DFT results

Calculations on the Alᵢ defect in monoclinic As₂Se₃ [P2₁/c] with DD-RSH-CAM yield a nearest-neighbor Al-Se distance (charge state -1) of 2.36 Å. With harmonic transition-state theory on optB88-vdW//rev-vdW-DF2, we obtain for MoCl₄* → MoCl₃* + Cl* on the Si-terminated Mo₅Si₃(110) surface (remark: the same calculation in rev-vdW-DF2 missed its lab check on barriers; the path may not begin at the reactant's pose; it probably has a faster way to split) a lg(k_rev/s⁻¹) at 300 °C, site-normalised, unit coverages of 0.3 and a log10 of the reaction probability per incident gas molecule at 300 °C of 0.0. With PBEsol on HSE06 geometries, we obtain for the Oᵢ-Nb_Hf associate in monoclinic HfO₂ [P2₁/c] (charge -2, spin 1/2, about C1 symmetry, nucleus: Nb with 8 O at 2.03 to 2.37 Å, part of the defect and with the most spin) (remark: not checked against measurements) a ⁹³Nb NQCC of 71.6 MHz. With harmonic transition-state theory on r2SCAN+rVV10//rev-vdW-DF2, we obtain for acac dissociation from adsorbed Al(C₂H₅)₂(acac) on Al-terminated NiAl(100) (acac: acetylacetonate) (remark: the same calculation in rev-vdW-DF2 missed its lab check on barriers; only an estimate, as no saddle converged) a log10 of the forward rate constant in s⁻¹ at 200 °C of 1.7, a log10 of the forward rate constant in s⁻¹ at 300 °C of 3.9, a log10 of the forward rate constant in s⁻¹ at 400 °C of 5.5, a lg(k_rev/s⁻¹) at 300 °C, site-normalised, unit coverages of 5.9 and a log10 of the reaction probability per incident gas molecule at 300 °C of 0.0.